Calculated properties

1. gaseous Mo(EtCp)(CO)(NO), name: carbonyl(ethylcyclopentadienyl)(nitrosyl)molybdenum: binary-encounter-Bethe (BEB) theory on Hartree-Fock orbitals with an ωB97M-V threshold (remark: not checked against measurements; its ionization threshold is unsure; Hartree-Fock's electronic state may differ from DFT's) total electron impact ionisation cross-section at 50 eV 24.3 Å², total electron impact ionisation cross-section at 70 eV 26.1 Å², total electron impact ionisation cross-section at 100 eV 25.8 Å², total electron impact ionisation cross-section at 200 eV 20.9 Å², total electron impact ionisation cross-section at 500 eV 12.5 Å², total electron impact ionisation cross-section at 1000 eV 7.65 Å²
2. gaseous CoCp(NH3), name: ammine(cyclopentadienyl)cobalt: binary-encounter-Bethe (BEB) theory on Hartree-Fock orbitals with an ωB97M-V threshold (remark: not checked against measurements; Hartree-Fock's electronic state may differ from DFT's) total electron impact ionisation cross-section at 50 eV 15.6 Å², total electron impact ionisation cross-section at 70 eV 16.6 Å², total electron impact ionisation cross-section at 100 eV 16.3 Å², total electron impact ionisation cross-section at 200 eV 13.3 Å², total electron impact ionisation cross-section at 500 eV 8.14 Å², total electron impact ionisation cross-section at 1000 eV 5.04 Å²
3. gaseous Nb(NtBu)(NEt2)2, name: (tert-butylimido)bis(diethylamido)niobium: binary-encounter-Bethe (BEB) theory on Hartree-Fock orbitals with an ωB97M-V threshold (remark: not checked against measurements; Hartree-Fock's electronic state may differ from DFT's) total electron impact ionisation cross-section at 50 eV 40.4 Å², total electron impact ionisation cross-section at 70 eV 43.0 Å², total electron impact ionisation cross-section at 100 eV 42.0 Å², total electron impact ionisation cross-section at 200 eV 33.4 Å², total electron impact ionisation cross-section at 500 eV 19.6 Å², total electron impact ionisation cross-section at 1000 eV 11.9 Å²
4. gaseous Mo(CO)5(PMe3), name: pentacarbonyl(trimethylphosphine)molybdenum: binary-encounter-Bethe (BEB) theory on Hartree-Fock orbitals with an ωB97M-V threshold (remark: not checked against measurements; Hartree-Fock's electronic state may differ from DFT's) total electron impact ionisation cross-section at 50 eV 27.1 Å², total electron impact ionisation cross-section at 70 eV 29.5 Å², total electron impact ionisation cross-section at 100 eV 29.4 Å², total electron impact ionisation cross-section at 200 eV 24.2 Å², total electron impact ionisation cross-section at 500 eV 14.7 Å², total electron impact ionisation cross-section at 1000 eV 9.01 Å²
5. gaseous Mo(MeCp)2, name: bis(methylcyclopentadienyl)molybdenum: binary-encounter-Bethe (BEB) theory on Hartree-Fock orbitals with an ωB97M-V threshold (remark: not checked against measurements; Hartree-Fock's electronic state may differ from DFT's) total electron impact ionisation cross-section at 50 eV 31.2 Å², total electron impact ionisation cross-section at 70 eV 32.8 Å², total electron impact ionisation cross-section at 100 eV 31.8 Å², total electron impact ionisation cross-section at 200 eV 25.0 Å², total electron impact ionisation cross-section at 500 eV 14.6 Å², total electron impact ionisation cross-section at 1000 eV 8.86 Å²
6. gaseous TaCl3(OtBu), name: (tert-butoxo)trichlorotantalum: binary-encounter-Bethe (BEB) theory on Hartree-Fock orbitals with an ωB97M-V threshold (remark: not checked against measurements; Hartree-Fock's electronic state may differ from DFT's) total electron impact ionisation cross-section at 50 eV 22.4 Å², total electron impact ionisation cross-section at 70 eV 24.0 Å², total electron impact ionisation cross-section at 100 eV 23.5 Å², total electron impact ionisation cross-section at 200 eV 18.8 Å², total electron impact ionisation cross-section at 500 eV 11.1 Å², total electron impact ionisation cross-section at 1000 eV 6.72 Å²
7. gaseous Rh(CO), name: carbonylrhodium: binary-encounter-Bethe (BEB) theory on Hartree-Fock orbitals with an ωB97M-V threshold (remark: not checked against measurements; Hartree-Fock's electronic state may differ from DFT's) total electron impact ionisation cross-section at 50 eV 8.04 Å², total electron impact ionisation cross-section at 70 eV 8.60 Å², total electron impact ionisation cross-section at 100 eV 8.59 Å², total electron impact ionisation cross-section at 200 eV 7.20 Å², total electron impact ionisation cross-section at 500 eV 4.44 Å², total electron impact ionisation cross-section at 1000 eV 2.75 Å²
8. gaseous Pt(acac)2, name: bis(acetylacetonato)platinum: binary-encounter-Bethe (BEB) theory on Hartree-Fock orbitals with an ωB97M-V threshold (remark: not checked against measurements; Hartree-Fock's electronic state may differ from DFT's) total electron impact ionisation cross-section at 50 eV 30.3 Å², total electron impact ionisation cross-section at 70 eV 33.0 Å², total electron impact ionisation cross-section at 100 eV 33.0 Å², total electron impact ionisation cross-section at 200 eV 27.2 Å², total electron impact ionisation cross-section at 500 eV 16.5 Å², total electron impact ionisation cross-section at 1000 eV 10.1 Å²
9. gaseous HfCl2(OH), name: dichloro(hydroxo)hafnium: binary-encounter-Bethe (BEB) theory on Hartree-Fock orbitals with an ωB97M-V threshold (remark: not checked against measurements; Hartree-Fock's electronic state may differ from DFT's) total electron impact ionisation cross-section at 50 eV 11.4 Å², total electron impact ionisation cross-section at 70 eV 12.0 Å², total electron impact ionisation cross-section at 100 eV 11.6 Å², total electron impact ionisation cross-section at 200 eV 9.19 Å², total electron impact ionisation cross-section at 500 eV 5.40 Å², total electron impact ionisation cross-section at 1000 eV 3.27 Å²
10. gaseous Hnacnac, name: N,N'-dimethyl-2,4-pentanediimine (enamine): binary-encounter-Bethe (BEB) theory on Hartree-Fock orbitals with an ωB97M-V threshold (remark: not checked against measurements) total electron impact ionisation cross-section at 50 eV 20.3 Å², total electron impact ionisation cross-section at 70 eV 21.7 Å², total electron impact ionisation cross-section at 100 eV 21.2 Å², total electron impact ionisation cross-section at 200 eV 16.9 Å², total electron impact ionisation cross-section at 500 eV 9.94 Å², total electron impact ionisation cross-section at 1000 eV 6.03 Å²
11. gaseous SnMe2(OH), name: hydroxodimethyltin: binary-encounter-Bethe (BEB) theory on Hartree-Fock orbitals with an ωB97M-V threshold (remark: not checked against measurements) total electron impact ionisation cross-section at 50 eV 11.1 Å², total electron impact ionisation cross-section at 70 eV 11.6 Å², total electron impact ionisation cross-section at 100 eV 11.2 Å², total electron impact ionisation cross-section at 200 eV 8.76 Å², total electron impact ionisation cross-section at 500 eV 5.09 Å², total electron impact ionisation cross-section at 1000 eV 3.07 Å²
12. gaseous Ru(PF3)2, name: bis(trifluorophosphine)ruthenium: binary-encounter-Bethe (BEB) theory on Hartree-Fock orbitals with an ωB97M-V threshold (remark: not checked against measurements; Hartree-Fock's electronic state may differ from DFT's; a ground state's spin is unsure) total electron impact ionisation cross-section at 50 eV 12.8 Å², total electron impact ionisation cross-section at 70 eV 14.6 Å², total electron impact ionisation cross-section at 100 eV 15.4 Å², total electron impact ionisation cross-section at 200 eV 13.7 Å², total electron impact ionisation cross-section at 500 eV 8.87 Å², total electron impact ionisation cross-section at 1000 eV 5.60 Å²
13. gaseous BCl2(NMe3), name: dichloro(trimethylamine)boron: binary-encounter-Bethe (BEB) theory on Hartree-Fock orbitals with an ωB97M-V threshold (remark: not checked against measurements) total electron impact ionisation cross-section at 50 eV 17.6 Å², total electron impact ionisation cross-section at 70 eV 18.6 Å², total electron impact ionisation cross-section at 100 eV 18.0 Å², total electron impact ionisation cross-section at 200 eV 14.1 Å², total electron impact ionisation cross-section at 500 eV 8.19 Å², total electron impact ionisation cross-section at 1000 eV 4.94 Å²
14. gaseous Ni(CO)3(thf), name: tricarbonyl(tetrahydrofuran)nickel: binary-encounter-Bethe (BEB) theory on Hartree-Fock orbitals with an ωB97M-V threshold (remark: not checked against measurements; its ionization threshold is unsure; Hartree-Fock's electronic state may differ from DFT's) total electron impact ionisation cross-section at 50 eV 18.4 Å², total electron impact ionisation cross-section at 70 eV 20.8 Å², total electron impact ionisation cross-section at 100 eV 21.5 Å², total electron impact ionisation cross-section at 200 eV 18.8 Å², total electron impact ionisation cross-section at 500 eV 12.1 Å², total electron impact ionisation cross-section at 1000 eV 7.61 Å²
15. gaseous TaI2, name: tantalum diiodide: binary-encounter-Bethe (BEB) theory on Hartree-Fock orbitals with an ωB97M-V threshold (remark: not checked against measurements; Hartree-Fock's electronic state may differ from DFT's; a ground state's spin is unsure) total electron impact ionisation cross-section at 50 eV 16.5 Å², total electron impact ionisation cross-section at 70 eV 16.2 Å², total electron impact ionisation cross-section at 100 eV 14.7 Å², total electron impact ionisation cross-section at 200 eV 10.8 Å², total electron impact ionisation cross-section at 500 eV 5.94 Å², total electron impact ionisation cross-section at 1000 eV 3.51 Å²
16. gaseous Sn(tBu)(NMe2)2, name: (tert-butyl)bis(dimethylamido)tin: binary-encounter-Bethe (BEB) theory on Hartree-Fock orbitals with an ωB97M-V threshold (remark: not checked against measurements) total electron impact ionisation cross-section at 50 eV 28.6 Å², total electron impact ionisation cross-section at 70 eV 30.2 Å², total electron impact ionisation cross-section at 100 eV 29.3 Å², total electron impact ionisation cross-section at 200 eV 23.0 Å², total electron impact ionisation cross-section at 500 eV 13.4 Å², total electron impact ionisation cross-section at 1000 eV 8.08 Å²